{"formula": "additional B adatom on Ir(211) already carrying 3.7 B atoms/nm²", "case": "1.09 nm² cell", "xc": "rev-vdW-DF2", "d(B_ads–Ir_surf), shortest [Å]": 2.07}